Calculated properties

rev-vdW-DF2 gives the band of the O-H stretch of weakly hydrogen-bonded OH bonded to Si (one mode per cell) at the reacting site before the step O-HfBr3* + H2S → O-HfBr2(SH)* + HBr (earlier: HfBr4 binds at O-H and loses Br as HBr) on (101)-oriented alpha-cristobalite SiO2 with 4.9 Q3 Si-OH surface sites per nm² (1.6 nm² cell) (remark: not checked against measurements) a surface-normal component of the infrared intensity per cell of 130 km/mol. rev-vdW-DF2 predicts that the band of the twist of SiH2 bonded to two Ge (one mode per cell) at the reacting site before the step SiH2* → SiH* + H* (bridging neighbouring atoms of two dimers in one row (Ge and Ge)) on otherwise bare Si(001)-2×1 (2.4 nm² cell) (remark: not checked against measurements) has a surface-normal component of the infrared intensity per cell of 0.0 km/mol.